DFT results

At the MS-PBEl level, Ba2Sr3Pt [Immm] shows an average DOS within approximately ±0.4 eV of the Fermi level of 0.983 states/eV per atom.